Simulation summary

compound & space group & theory & theoretical onset above band gap [eV] & onset of direct absorption at 10 per μm [eV] & direct absorption at 589 nm [per μm] & efficiency of an ideal solar cell 0.5 μm thick by direct absorption [%] \\
\hline
K2CoTiS4 & Fddd, no. 70 & r2SCAN+rVV10 shifted to the HSE06 gap & 0.00 & 2.99 & 0.00 & 8.1 \\
Sr3TiV2O9 & C2 & r2SCAN+U shifted to the HSE06 gap & 0.88 & 2.84 & 0.10 & 5.3 \\